Calculated properties

formula; space group; system; theory; remark; result
Ag3Au3Ge10P12; R3m; temperature: 900, bands: hse06, carriers: electrons, doping: 19; AMSET without the carriers' screening of phonons (r2SCAN's bands fitted to HSE06's, with spin-orbit coupling); -; "Seebeck coefficient calculated with AMSET at 900 K and an electron concentration of 10¹⁹ cm⁻³ -380 uV/K; peak n-type thermoelectric power factor S²σ at 900 K from AMSET 76.7 μW/(cm K²); AMSET-calculated best-axis power factor (PF) at 900 K, maximized over electron concentration 80.3 μW/(cm K²); ratio of the maximum n-type power factor along the best axis to the worst-axis power factor at the same carrier concentration (AMSET, 900 K) 1.2; peak n-type ZT at 900 K with an assumed lattice thermal conductivity 2.83"
Ga3Al; Pm-3m; -; PBEsol; -; magnetic moment per atom 0.00 μ_B/atom
HgCdP4; Pc; -; r2SCAN+rVV10; -; K0 66 GPa
Heusler LiAg2Sn; -; -; r2SCAN; -; magnetic moment per atom 0.00 μ_B/atom
CsSnCl3; Pna2_1; -; r2SCAN+rVV10; -; K0 15 GPa
Cs4CoTiO6; C2/m; temperature: 300; Boltzmann equation in r2SCAN+U; -; "average phonon linewidth-to-frequency ratio at room temperature from the Boltzmann transport equation with r2SCAN+U 4.44 %; wave-like tunneling fraction of the lattice thermal conductivity at room temperature from the Boltzmann transport equation with r2SCAN+U 21.06 %"
PtBe2; I4/mmm; -; r2SCAN; -; ΔEf -0.54 eV per atom
Pb7GeTe8; Fm-3m; -; r2SCAN+rVV10; -; "mass density 7.92 g/cm3; E_compound − E_competing phases 25 meV per atom; E_coh per atom 3.25 eV per atom"
TaWO4; Cmmm; -; r2SCAN+U; -; "mass density 9.88 g/cm3; E_compound − E_competing phases 76 meV per atom"
Mg5B6O2; R-3m; -; r2SCAN; -; theoretical bandgap energy 0.00 eV
CrBO3; R-3c; temperature: 300; Boltzmann equation in r2SCAN+U; without scattering by spins; "κl,avg at room temperature from r²SCAN+U 49.5 W/m-K; minimum over directions of the lattice thermal conductivity κl at room temperature from Boltzmann transport using r2SCAN with a Hubbard U correction 46.42 W/m-K; κ_lat anisotropy ratio (max/min) at room temperature from BTE calculations using r2SCAN with a Hubbard U correction 1.10"
VCoB3; Cmcm; spin-orbit: if heavy; anisotropic Eliashberg theory in r2SCAN; -; Tc (anisotropic Eliashberg, r2SCAN, any SOC correction included) 0.0 K